When gaseous GeH3(NEtMe) (name: (ethylmethylamino)germane) is calculated with G0W0@ωB97X-D3(BJ)//ωB97X-D3(BJ), the negative of the energy of occupied level 1 relative to vacuum, counted from the highest, degenerate levels grouped is 8.6 eV, the negative of the energy of occupied level 2 relative to vacuum, counted from the highest, degenerate levels grouped is 11.6 eV, the negative of the energy of occupied level 3 relative to vacuum, counted from the highest, degenerate levels grouped is 12.2 eV, the negative of the energy of occupied level 4 relative to vacuum, counted from the highest, degenerate levels grouped is 12.6 eV, the negative of the energy of occupied level 5 relative to vacuum, counted from the highest, degenerate levels grouped is 13.1 eV and the negative of the energy of occupied level 6 relative to vacuum, counted from the highest, degenerate levels grouped is 14.0 eV.

We ran r2SCAN on HSE06 geometries on a N–O defect pair (N_C–O_C) in diamond (carbon) (charge 0, spin 1/2, about Cs symmetry) and found that its total spin-up minus spin-down population of the C atoms is 0.90 electrons, its total spin-up minus spin-down population of the N atoms is 0.01 electrons and its total spin-up minus spin-down population of the O atoms is 0.10 electrons.

We ran PBEsol on the band of the Mo-S stretch of SH bonded to Mo (mixed with the Mo-Cl stretch of Cl bonded to Mo; one mode per cell) at the reacting site after the step O-MoCl4* + H2S → O-MoCl3(SH)* + HCl (earlier: MoCl5 binds at O-H and loses Cl as HCl) on α-cristobalite SiO2(101) with 4.9 single silanols per nm² (1.6 nm² cell) (remark: the product may have lower forms) and found that its avg. bond length (stretching bonds) is 2.270 Å.

We ran rev-vdW-DF2//r2SCAN+rVV10 on the etch step (*Ge)GeCl3 + Br(g) → *Ge• + GeBrCl3(g) (Br• breaking the last Ge-Ge back bond; once the site has reacted with 2 Cl2) on (2×1)-reconstructed Ge(100) carrying one Cl on every dimer atom (1.28 nm² cell) (remark: r2SCAN+rVV10 missed its lab check on barriers; includes the strain of a crowded layer; semilocal DFT tends to lower or remove radicals' barriers; without the halogen atom's spin-orbit coupling) and found that its transition-state energy relative to the separated reactants is -0.06 eV.

When a surface Ta atom (bonded to 5 N, and to Si of the adsorbate; 0.5 Å below the adsorbate-free surface's top heavy atom) beside intact adsorbed SiHCl3 on TaN(100) (cubic, clean, distorted) (coverage 0.65 per nm²) is calculated with RPBE ΔSCF on r2SCAN+rVV10 geometries (remark: its lab check passed, but had no case like this; the thin slab distorts; the surface is metastable, as it has a lower form; partly dissociated, with a bond stretched by over 18%; the slab is probably too thin, so it may be 0.4 eV off; at best metastable, as a reacted form is lower), the tantalum 4f7/2 core-electron binding energy shift (ΔCEBE) from the same level in the substrate is -0.33 eV.

We ran DD-PBE0 on r2SCAN geometries on interstitial Al in amorphous La2Hf2O7 (mean over cells' lowest sites) (remark: not checked against measurements; a learned potential made the glass; charge or spin leaves the guest in some cells; a charge between them is left out, as it didn't stay on the guest) and found that its ε(3+/+) − E_v is 4.59 eV.

When diffusion of the interstitial B along the coincidence interface of Al3Sc(111) with Ti-terminated TiN(111) (matched at 1:4 surface cells, rotated by 0°, TiN strained by -3.4% and -3.4%) is calculated with PBEsol (remark: the same calculation in r2SCAN missed its lab check; an idealized interface), the point-defect segregation energy from bulk Al3Sc (negative if exothermic) is -0.50 eV.

When the removal of one surface atom as IrF3(g) on Ir(111) + 0.25 ML O (fcc hollow, 2×2) + 15.7 F/nm² (1.02 nm² cell) is calculated with RPBE//r2SCAN+rVV10 (remark: not checked against measurements; a rebuilt layer, which a real surface needn't reach; an upper bound), the removal energy of the most easily removed site found, with surface species providing any ligands is 2.61 eV.

When Al on Y's site next to Si on Y's site in cubic Y2O3 (space group Ia-3) (charge -1, on the Y site with 6 O at 2.28 Å and the Y site with 6 O at 2.25 to 2.33 Å, atom: Si with 3 O at 1.73 to 1.81 Å, part of the defect) is calculated with r2SCAN, the QTAIM atomic charge of Si in the ground state is 1.74 e.

We ran r2SCAN on a N interstitial in cobalt monosilicide (CoSi) (space group P213) (most stable site, N next to 2 Si and 3 Co) and found that its partial charge on nitrogen from Bader analysis is -1.92 e and its volume of the N atom's Bader basin is 9.3 Å^3.

When La-substituted polar orthorhombic HfO2 with La on 6.25% of cation sites and 1.56% of the O sites vacant to compensate it ((001) film at +1% biaxial strain, one quasi-random Hf30La2O63 cell, uniform polarization reversal through the tetragonal structure) is calculated with r2SCAN+rVV10 (remark: this method missed its lab check; the tetragonal structure is no minimum here, so the path may pass by others; real films switch at far lower fields), the E_c,int from the path's maximum slope, forward direction is 13.0 MV/cm and the theoretical intrinsic coercivity from the steepest slope of the polarization-reversal path, backward is 10.0 MV/cm.

We ran PBEsol on (Ca, Ta) co-doped monoclinic ZrO2 (P21/c) with 6.25% Ca and 12.5% Ta on the cation sites (stress-free, one quasi-random Zr26Ta4Ca2O64 cell) and found that its mean static k value at fixed strain is 21.2, its lowest eigenvalue of the clamped static dielectric tensor is 17.2, its ε_2^S (static, ε_1^S ≤ ε_2^S ≤ ε_3^S, principal values) is 22.1 and its highest principal static relative permittivity at constant strain is 24.4.

We ran HSE06 on Ge on Ga's site with added H near the interface of Si3N4 on the polar faces of GaN (3.2 Å into the GaN from interface 1, the Ga face, (0001), of GaN against Si3N4) (remark: one site in one model; a metastable level; the passivant doesn't stay bonded at the defect; its depth differs with its charge; this method missed its lab check) and found that its thermodynamic charge-state transition energy (+2/+1) from the valence band top of GaN is 2.55 eV and its thermodynamic charge-state transition energy (+1/0) from the valence band top of GaN is 2.53 eV.

When 2H-WSe2 (P63/mmc) with Hf on 4.17% of the W sites (6.7×10²⁰ cm⁻³) (bulk layered crystal, periodic array of neutral dopants, at the undoped r2SCAN+rVV10 lattice, no spin-orbit coupling) is calculated with r2SCAN on r2SCAN+rVV10 geometries (remark: the same calculation in HSE06 missed its lab check), the rigid-band c-axis hole optical mass of the dopant-free host at the same carrier concentration is 1.29 m_0 and the rigid-band in-plane (⊥ c) optical effective mass of the undoped host at the same hole density is 0.747 m_0.

We ran HSE06 on a C–Ge defect pair (C_O–Ge_Zr) in baddeleyite (zirconia) (charge +1, spin 1/2, on the O site with 4 Zr at a mean 2.21 Å, about C1 symmetry, nucleus: C with 1 O at 1.41 Å, 1 Ge at 1.90 Å and 2 Zr at 2.33 to 2.72 Å, part of the defect and with the most spin) (remark: this charge is never the stable one) and found that its ¹³C Fermi contact term a is 101 MHz, its dipolar ¹³C hyperfine coupling constant T (A∥ = a_iso + 2T) is 68.0 MHz, its spin-up minus spin-down electron count in the atom's Voronoi cell is 0.724 electrons, its N_s↑ − N_s↓ in the atom's PAW sphere is 0.027 electrons and its integrated p spin density inside the atomic PAW sphere is 0.364 electrons.

When the ligand transfer F* + SiBr4 → Br* + SiFBr3, which hands Br to a top In atom (originally bonded to 6 F) on InF3(01-12) (1.17 nm² cell) is calculated with rev-vdW-DF2//r2SCAN+rVV10 (remark: r2SCAN+rVV10 missed its lab check on barriers), the energy barrier from the adsorbed state is 0.28 eV, the transition-state energy relative to the separated reactants is -0.09 eV and the barrier for the reverse step, starting from the adsorbed products is 1.03 eV.